Calculated properties

formula & system & method & remark & quadrupole coupling C_Q of ¹⁷O [MHz] & field-gradient asymmetry η \\
\hline
underdense amorphous InGaZnO$_{4}$ of density 4.75 g/cm³ & O atom (bonded to 2 Ga and 1 Zn; 3.14 Å from the defect) at interstitial H (charge -1; as a hydroxyl; nearest metals Zn at 2.6 Å, Zn at 2.6 Å, In at 2.7 Å, Ga at 2.8 Å and Ga at 3.1 Å) & DFT-r2SCAN & such values missed their lab check; a learned potential made the glass; metals trap two of the electrons, and in HSE06 such forms are almost never as stable as charge +1 & -4.37 & 0.81 \\